Calculated properties

r2SCAN meta-GGA run on Y4MgNi in F-43m finished: ΔH_f = -0.18 eV/atom